With r2SCAN, we obtain for Na2PdO2 (space group Immm) a mean electron effective mass of 1.10 electron masses.
Calculations on Cs5AuO2(CO3) (space group Pmm2) with r2SCAN+rVV10 yield a mean electron effective mass of 1.30 electron masses.
Calculations on Fr2Np3O8(TeO3)2 (space group P-1) with r2SCAN yield a mean electron effective mass of 15.00 electron masses.
Calculations on LiWSbO6 (space group Pbcn) with r2SCAN yield a mean electron effective mass of 0.75 electron masses.
Calculations on SrNb2V2O11 (space group Cm) with r2SCAN yield a mean electron effective mass of 1.30 electron masses.
Calculations on CdIn2GeAs4 (space group I-42m) with r2SCAN+rVV10 yield a mean electron effective mass of 0.02 electron masses.
Calculations on YAuS2 (space group C2/c) with r2SCAN+rVV10 yield a mean electron effective mass of 0.37 electron masses.
With r2SCAN, we obtain for MnSc3Se6 (space group R-3) a mean electron effective mass of 1.70 electron masses.
Calculations on Cs3CrF6 (space group C2/m) with r2SCAN+U yield a mean electron effective mass of 5.70 electron masses.
With r2SCAN, we obtain for CaScBO4 (space group P2_1/m) a mean electron effective mass of 1.40 electron masses.
With r2SCAN+rVV10, we obtain for RbKGeS3 (space group C2/m) a mean electron effective mass of 1.00 electron masses.
With r2SCAN+rVV10, we obtain for CeAuBr6 (space group C2/m) a mean electron effective mass of 3.40 electron masses.
Calculations on C6H10Br2HgN2S4 (space group P-1) with r2SCAN+rVV10 yield a mean electron effective mass of 5.10 electron masses.
With r2SCAN+rVV10, we obtain for C12H11IN2S (space group Cc) a mean electron effective mass of 6.40 electron masses.
With r2SCAN, we obtain for NaPdF4 (space group P21/c) a mean electron effective mass of 2.20 electron masses.
Calculations on TiGeTe4 (space group Cmc21) with r2SCAN+rVV10 yield a mean electron effective mass of 0.63 electron masses.
Calculations on Sr6PN2I3 (space group C2/m) with r2SCAN+rVV10 yield a mean electron effective mass of 0.55 electron masses.
Calculations on BaZrS3 (space group P63/mmc) with r2SCAN+rVV10 yield a mean electron effective mass of 0.19 electron masses.
Calculations on C17H19Co (space group P2_1) with r2SCAN+rVV10 yield a mean electron effective mass of 11.00 electron masses.
Calculations on Cs2Au2Hg (space group C2/c) with r2SCAN yield a mean electron effective mass of 0.69 electron masses.
With r2SCAN, we obtain for BaNb2O4 (space group Pbcm) a mean electron effective mass of 1.50 electron masses.
Calculations on Ag3I2F (space group Cmcm) with r2SCAN+rVV10 yield a mean electron effective mass of 0.33 electron masses.
Calculations on K2Pb2Te2Se (space group C2/m) with r2SCAN+rVV10 yield a mean electron effective mass of 0.47 electron masses.
With r2SCAN, we obtain for CsMn5S8 (space group P1) a mean electron effective mass of 1.10 electron masses.